Simulation summary

At the r2SCAN level, Au9InSn2 (P-1) shows a worst-axis resistivity scaling figure of merit ρ$_{0}$ × λ of 18.9 ×10⁻¹⁶ Ω m². At the r2SCAN level, BaMg9In3 (C2/m) shows a worst-axis resistivity scaling figure of merit ρ$_{0}$ × λ of 26.4 ×10⁻¹⁶ Ω m². At the r2SCAN level, FeRuIr2 (I4/mmm) shows a worst-axis resistivity scaling figure of merit ρ$_{0}$ × λ of 13.4 ×10⁻¹⁶ Ω m². According to r²SCAN+rVV10, TlRb$_{2}$Sb$_{2}$ (C2/m) has a worst-axis resistivity scaling figure of merit ρ$_{0}$ × λ of 90.6 ×10⁻¹⁶ Ω m². At the r2SCAN level, TlZnDy (P6$_{3}$/mmc) shows a worst-axis resistivity scaling figure of merit ρ$_{0}$ × λ of 36.2 ×10⁻¹⁶ Ω m². According to r2SCAN, Ba5SrPt3 (P2/m) has a worst-axis resistivity scaling figure of merit ρ$_{0}$ × λ of 71.7 ×10⁻¹⁶ Ω m². At the r2SCAN level, NiSc$_{3}$Ge$_{2}$ (Pnma) shows a worst-axis resistivity scaling figure of merit ρ$_{0}$ × λ of 61.9 ×10⁻¹⁶ Ω m². According to r2SCAN, HfZrC (P3m1) has a worst-axis resistivity scaling figure of merit ρ$_{0}$ × λ of 30.1 ×10⁻¹⁶ Ω m².